Simulation summary

At the TASK level, a vacant O site near the interface of (001)-oriented monoclinic ZrO2 on amorphous SiO2 (1.8 Å into the monoclinic ZrO2 layer from interface 2, 3-fold coordinated by Zr) (remark: one site in one model; shallow levels aren't counted) shows a stable charge state with the Fermi level at the VBM of monoclinic ZrO2 of 2 e and a q_stable (E_F at CBM of m-ZrO2) of -2 e.